Simulation summary

DFT-PBE run on hcp Mg (P63/mmc) (remark: doubtful) finished: mean magnitude of the group velocity on the Fermi surface = 9.239 10⁵ m/s
DFT-PBEsol run on Nb2ZrCN2 (I4/mmm) finished: heat of formation = -1.16 eV/atom
DFT-PBEsol run on orthorhombic BaH2 (Pnma), +2.4% strain applied along the [100] axis (remark: without LO-TO splitting) finished: maximum zone-center phonon frequency (no LO-TO splitting) = 966 cm-1
MACE-MPA-0 (machine-learned potential) run on monoclinic ordered Ta0.5Nb0.5VO5 (Pm) finished: GH = 48.56 GPa, Hill-averaged Young's modulus = 127.5 GPa, νH = 0.313, longitudinal sound speed in the polycrystalline material = 6.173 km s⁻¹, polycrystalline shear wave velocity = 3.224 km s⁻¹, Debye temperature from elastic constants = 449.9 K
DFT (r2SCAN) run on hexagonal CoMn (P-6m2), +1.5% strain applied along the [0001] axis finished: unit-cell edge length a = 2.433 Å, lattice parameter c = 3.974 Å, calculated density = 9.282 g/cm^3, average nearest-neighbor distance = 2.433 Å, shortest Mn–X distance (X in the first shell) = 2.433 Å, maximum distance from Mn to its first-shell neighbors = 2.433 Å
optB88-vdW run on B27 SiTi, +0.75% isotropic strain within the (001) plane finished: electronic density of states near the Fermi level (within about 0.2 eV) = 0.319 states/eV per atom
DFT-PBEsol run on tetragonal CdP4STi4 (I4/mmm), at a pressure of 4 GPa finished: mean atomic volume = 17.6 Å^3/atom
DFT (r2SCAN) run on orthorhombic ordered GaP0.25As0.75 (Amm2), -3% isotropic strain within the (001) plane (remark: doubtful) finished: electron effective mass m* = 0.25 m0 [lab value: GaP0.25As0.75 (alloy, F-43m): electron mass = 0.15 m_e (5.7e+18 carriers per cm³, 300 K, n-type, reflectivity and Faraday rotation)]
SevenNet-0 (machine-learned potential) run on tetragonal B2Co2La (I4/mmm), +1.6% biaxial strain parallel to (001), zero out-of-plane strain finished: strain energy per atom = 7.302 meV/atom, mean in-plane normal stress in the tension-positive convention = 5.229 GPa
DFT-PBE run on Fe3RhCo2 (Pmma), -0.8% uniaxial strain along [001] finished: magnetic moment = 2.19 μ_B/atom
DFT (r2SCAN) run on B4 MgO finished: computed E_gap = 4.23 eV [lab value: MgO (rocksalt, Fm-3m): band gap = 7.77 eV (300 K)]
HSE06@PBE run on InGaTe2, sheet finished: computed E_gap = 2.03 eV
DFT (r2SCAN) run on rhombohedral In2N7Sc5 (R-3m), +2.25% biaxial strain parallel to (0001), zero out-of-plane strain finished: computed E_gap = 1.23 eV
DFT-PBEsol run on O4SSn, freestanding sheet, under an in-plane biaxial strain of -1% finished: IP = 8.06 eV
DFT-PBEsol run on orthorhombic ordered Al0.75In0.25Sb0.5As0.5 (Pmm2) finished: hole conductivity effective mass (directional harmonic mean) = 0.124 m0, GH = 30.15 GPa, Hill-averaged Young's modulus = 77.15 GPa, νH = 0.279, empirical Vickers hardness estimate = 4.553 GPa
DFT-PBEsol run on Au2Pb (Fd-3m), -0.8% biaxial strain in the (001) plane (remark: doubtful: the k-mesh, or the interpolation on it, may be too coarse) finished: strain energy per atom = 1.146 meV/atom, mean in-plane normal stress in the tension-positive convention = -1.084 GPa